PBEsol run on VPd2Cu (P4/mmm) finished: E_form = -0.2 eV/atom
DD-PBE0 run on NiO (R-3m), -0.75% uniaxial strain along [11-20] finished: net magnetic moment μ = 0.0 Bohr magnetons per atom
PBEsol run on Zr3TaC2N2 (R-3m), ε_biax = +1.5% in the (0001) plane finished: softest optical mode frequency at q = 0 (negative if unstable) = 113.4 cm⁻¹
BEEF-vdW run on AlFBrI (R3m) (remark: without LO-TO splitting) finished: top zone-centre optical mode = 351 cm⁻¹